Q: What does r²SCAN on HSE06 geometries give for Cl on O's site next to a vacancy of O in monoclinic ZrO2 (P21/c) (charge -2, spin 1/2, on the O site with 4 Zr at a mean 2.21 Å and the O site with 3 Zr at a mean 2.09 Å, about C1 symmetry, nucleus: Cl with 3 Zr at 2.41 to 2.59 Å and 3 O at 2.67 to 2.73 Å, part of the defect, 4.38 Å from the atom with the most spin) (remark: the isotropic part lacks core polarization; in a test radical the isotropic part was over 25% off the all-electron value)?
A: The ³⁵Cl isotropic hyperfine coupling constant is 0.51 MHz and the anisotropic ³⁵Cl hyperfine parameter b (A∥ = a + 2b) is 0.30 MHz.